| crystal | space group | system | theory | remark | result | experiment |
|---|---|---|---|---|---|---|
| N2 Pb1 Ti1 | P$\bar{6}$m2 | - | SevenNet-l3i5 (machine-learned potential) | without LO-TO splitting | top zone-centre optical mode 429 1/cm | - |
| zinc-blende BP | F-43m | +2.25% biaxial strain in the (001) plane | PBEsol | - | computed E$_{g}$ 0.74 eV | unstrained BP (zincblende, F-43m): band gap 2.1 eV (300 K) |